First-principles data

| compound | case | functional | remark | Ru 3d5/2 binding energy shift relative to the substrate peak [eV] |
|---|---|---|---|---|
| bare RuAl (110) substrate | surface Ru atom (bonded to 6 Al and 4 Ru, and to 2 Cl and Mo of the adsorbate; 0.4 Å above the adsorbate-free surface's top heavy atom) beside intact adsorbed MoOCl4, at a coverage of 1.00/nm² | PBEsol ΔSCF on r²SCAN+rVV10 geometries | its lab check passed, but had no case like this; at best metastable, as a reacted form is lower | 0.52 |